Calculated properties

Zr2Pt3Se10 in C2/m | r2SCAN+rVV10 | computed Eg (direct): 0.733 eV